Benchmark for A15 Ta3Ge (Pm-3n)

Band gap
- calculated, r2SCAN: 0.00 eV
- calculated, SCAN: 0.00 eV
- calculated, WC: 0.00 eV
- calculated, AM05: 0.00 eV
- calculated, optB88-vdW: 0.00 eV
- calculated, LDA: 0.00 eV
- calculated, SCAN+rVV10: 0.00 eV
- calculated, revTPSS: 0.00 eV
- calculated, r2SCAN+rVV10: 0.00 eV
- calculated, rev-vdW-DF2: 0.00 eV
- calculated, HSE06: 0.00 eV
- calculated, PBE: 0.00 eV
- calculated, PBEsol+SOC: 0.00 eV
- calculated, PBEsol: 0.00 eV
- expt.: 0 eV (A15 (Cr3Si type), a metal, no gap)